At the PBEsol level, Ba3In2O6 (space group I4/mmm) shows a hole mass (harmonic mean over directions) of 0.986 m_e.
According to r2SCAN, SnSi2N4 (space group Imma, no. 74) has a hole mass (harmonic mean over directions) of 0.641 m_e.
According to r2SCAN, In4GaBP6 (space group Cm) has a hole mass (harmonic mean over directions) of 0.172 m_e.
According to BLYP+D3, CuNa2P (space group Cmcm, no. 63) (+2.4% strain along the [100] axis, no transverse cell relaxation) has a hole mass (harmonic mean over directions) of 0.629 m_e.
At the r2SCAN level, TiHf3O8 (space group I-42m, no. 121) (+1.2% strain applied along the [110] axis) shows a hole mass (harmonic mean over directions) of 1.659 m_e, an energy relative to the unstrained cell of -0.278 meV/atom and a uniaxial stress, positive in tension of -0.491 GPa.
At the revPBE level, NbYO4 (space group P-4m2, no. 115) shows a hole mass (harmonic mean over directions) of 1.357 m_e.
At the PBEsol level, GaAlSc4N6 (space group C2/m, no. 12) (+2.4% equibiaxial strain in (001), other strain components zero) shows a hole mass (harmonic mean over directions) of 0.429 m_e, an energy relative to the unstrained cell of 19.54 meV/atom and a mean in-plane stress, positive in tension of 11.85 GPa.
According to optB88-vdW, InSc5N6 (space group Cmmm, no. 65) (+1.5% (100) biaxial strain) (remark: doubtful) has a hole mass (harmonic mean over directions) of 0.356 m_e.